{"formula": "the gas-phase dissociative ionization e⁻ + In(OH2) → In⁺ + H2O + 2 e⁻", "xc": "PBE0-D3(BJ)//ωB97X-D3(BJ)", "remark": "not checked against measurements", "0 K thermochemical limit for the reaction [eV]": 5.96}